Calculated properties

Formula; Space group; Case; Method; Remark; Result
copper; -; film, in (110) orientation,, approximately 10 Å thick, with Ni on the outermost Cu sites; GGA-PBE; -; maximum local spin moment 0.363 Bohr magnetons
graphite (carbon); P63/mmc; O at a substitutional site (site 1 of 2), +3% biaxial strain in the (0001) plane, 1/48 doping; rVV10; doubtful: the cell's symmetry or starting geometry may have kept it from a lower structure; substitution energy 2.8 eV
quartz-type germanium(IV) oxide; -; (0001)-oriented surface, 7.6 Å thick film; HSE06@PBE; -; electron affinity (EA) 5.0 eV
CoV2Se4; C2/m; (0 1 0)-oriented surface, 8.3 Å thick film; r²SCAN; doubtful: a missing or small moment may come from starting with too little spin, or none; density of states within about 0.2 eV of the Fermi energy 0.791 states/eV per atom